VNO2F6 (space group Cmmm), at 1 GPa by DSH => computed minimum vertical band gap 8.111 eV
Au$_{2}$C (space group P6$_{3}$/mmc), at the lattice parameters of Au$_{2}$B by HSE => electronic DOS in a window of about ±0.2 eV centered on the Fermi energy 0.371 states/eV per atom